First-principles data

When the V_O+H complex in a-GaZnO with Ga:Zn = 5:1 is calculated with HSE (remark: a learned potential made the glass; not checked against measurements; leaves out levels buried in the valence band), the inter-site standard deviation of the occupied defect-state Kohn-Sham eigenvalue, charge -1 is 0.24 eV.

We ran DD-PBE0 on interstitial H in amorphous In-W oxide (In:W = 5:1) (remark: a learned potential made the glass; not checked against measurements; leaves out levels buried in the valence band) and found that its spread (standard deviation) across sites of the occupied Kohn–Sham defect state for a hydroxyl next to two trapped electrons, charge state -1 is 0.24 eV.

When the V_O+H complex in a-SnZnO with Sn:Zn = 1:1 is calculated with HSE06 (relaxed in HSE06) (remark: a learned potential made the glass; not checked against measurements; leaves out levels buried in the valence band; some of its traps are shallow in r2SCAN, and may ionise in a larger cell), the inter-site standard deviation of the occupied defect-state Kohn-Sham eigenvalue, charge -1 is 0.42 eV.

We ran HISS on an O vacancy in amorphous In2O3 (in cells of 150 atoms) (remark: a learned potential made the glass; leaves out levels buried in the valence band; some of its traps are shallow in r2SCAN, and may ionise in a larger cell) and found that its inter-site standard deviation of the occupied defect-state Kohn-Sham eigenvalue, charge 0 is 0.44 eV.